At the HSE level, interstitial hydrogen near the interfaces of SiO2 on the polar basal faces of 4H-SiC (4.7 Å into the 4H-SiC from interface 2, the C face, (000-1), of 4H-SiC against SiO2, bonded to 1 C + 1 Si at charge +1, bonded to 3 Si at charge -1) (remark: one site in one model; this method missed its lab check) shows an effective Hubbard correlation energy U of the defect at charge 0 of -1.13 eV.